At the SOGGA level, CuLiNaAs (Ama2, no. 40) (remark: doubtful: the gap is so narrow that the bands may be inverted) shows an electron effective mass of 0.32 m_e.
According to DFT (r2SCAN), ordered CsFeI2.5Br0.5 (Cm, no. 8) (remark: doubtful) has an electron effective mass of 8.81 m_e.
According to DFT (r2SCAN), thortveitite-type V2Cd2O7 has an electron effective mass of 1.53 m_e.
According to r²SCAN+rVV10, AgFrS (Cmcm, no. 63) has an electron effective mass of 0.37 m_e.
At the r²SCAN+D3(BJ) level, a two-dimensional crystal of ordered MoS1.5Te0.5 (C2/m, no. 12) (N = 3 layers) (remark: doubtful) shows an electron effective mass of 0.66 m_e.
According to DFT (r2SCAN), Al5P4Sb (Cm) (remark: doubtful) has an electron effective mass of 0.33 m_e.
According to DFT (r2SCAN), a two-dimensional crystal of MnC2O6 (R-3, no. 148) (N = 2 layers) (remark: doubtful) has an electron effective mass of 4.57 m_e.
According to DFT (r2SCAN), ZrCaAs2O8 (C2/m, no. 12) has an electron effective mass of 0.88 m_e.
According to HLE16, LiLuNiGe (F-43m) (remark: doubtful: the gap is so narrow that the bands may be inverted) has an electron effective mass of 0.44 m_e.
At the DFT (r2SCAN) level, Ga2ZnPo3Te (Cm, no. 8) (remark: doubtful: the gap is so narrow that the bands may be inverted) shows an electron effective mass of 0.04 m_e.
At the DFT-PBEsol level, ZnMgHgBe3Te6 (Cm, no. 8) (remark: doubtful) shows an electron effective mass of 0.40 m_e.
According to SG4, ordered Al0.25In0.75O (Amm2, no. 38) has an electron effective mass of 0.19 m_e.
According to rVV10, a two-dimensional crystal of ReMoS4 (Pm, no. 6) (N = 2 layers) (remark: doubtful: the gap is so narrow that the bands may be inverted) has an electron effective mass of 1.19 m_e.
At the DFT (r2SCAN) level, Cs2HfBr4ClI (I4mm) (remark: doubtful) shows an electron effective mass of 1.62 m_e.
According to r²SCAN+D3(BJ), a two-dimensional crystal of InSbO3 (R-3, no. 148) (N = 3 layers) has an electron effective mass of 1.91 m_e.
At the r²SCAN+SOC level, AgK2Cs3Sb2 (R-3m, no. 166) shows an electron effective mass of 0.21 m_e.